| Compound | Case | Method | Remark | Reaction threshold energy from thermochemistry at 0 K [eV] |
|---|---|---|---|---|
| dissociative ionization of gaseous AlCl2(PH3) to AlCl2⁺ + PH3 + 2e⁻ by electron impact | - | PBE0-D3(BJ)//ωB97X-D3(BJ) | not checked against measurements | 8.56 |
| electron-induced dipolar dissociation of gaseous ZrCl3(NH2) into Cl⁻ and ZrCl2(NH2)⁺ | - | PBE0-D3(BJ)//ωB97X-D3(BJ) | not checked against measurements | 8.51 |
| gas-phase dissociative ionization e⁻ + AlMe2(dmae) → AlMe2 + dmae⁺ (rearranged) + 2 e⁻ | dmae: 2-dimethylaminoethoxo | r²SCAN-D4//ωB97X-D3(BJ) | not checked against measurements | 10.65 |
| gas-phase dissociative ionization e⁻ + tBuCOOH → tBu + HOCO⁺ + 2 e⁻ | parent molecule: pivalic acid | B2GP-PLYP-D3(BJ)//ωB97X-D3(BJ) | this method's mean absolute error is over its lab check's limit | 11.74 |